DFT results

| crystal | symmetry | functional | result |
|---|---|---|---|
| Ti3CP | Cmcm, #63 | DFT-r2SCAN | average Bader volume of Ti 10.3 Å³; average Bader volume of C 13.3 Å³; average Bader volume of P 21.1 Å³ |
| Ca8AuBi5 | I-4, #82 | r²SCAN+rVV10 | average Bader volume of Ca 15.8 Å³; average Bader volume of Au 43.7 Å³; average Bader volume of Bi 52.7 Å³ |
| CaIrN | P42/mmc, #131 | DFT-r2SCAN | average Bader volume of Ca 12.5 Å³; average Bader volume of Ir 24.9 Å³; average Bader volume of N 12.3 Å³ |
| WCr4Pt | F-43m, #216 | DFT-r2SCAN | average Bader volume of W 16.1 Å³; average Bader volume of Cr 10.3 Å³; average Bader volume of Pt 18.9 Å³ |
| TlAtCl4 | Fddd | r²SCAN+rVV10 | average Bader volume of Tl 32.1 Å³; average Bader volume of At 27.9 Å³; average Bader volume of Cl 31.7 Å³ |
| KLu(SO4)2 | R-3, #148 | DFT-r2SCAN | average Bader volume of K 20.4 Å³; average Bader volume of Lu 12.0 Å³; average Bader volume of S 3.5 Å³; average Bader volume of O 16.3 Å³ |
| Zr3Pd4Zn4 | Immm, #71 | DFT-r2SCAN | average Bader volume of Zr 14.6 Å³; average Bader volume of Pd 19.6 Å³; average Bader volume of Zn 14.4 Å³ |
| ordered YSe0.75S0.25 | Pm-3m, #221 | DFT-r2SCAN | average Bader volume of Y 16.0 Å³; average Bader volume of Se 30.9 Å³; average Bader volume of S 28.9 Å³ |